Simulation summary

Q: What does PBEsol give for interstitial H at the Σ3 (111)[1-10] symmetric tilt grain boundary in diamond-cubic Si (charge state 0, one solute atom per 1.16 nm²) (remark: not checked against measurements)?
A: The E$_{seg}$ at the most stable segregation site, relative to an interstitial site in bulk Si (negative if bound) is -0.05 eV.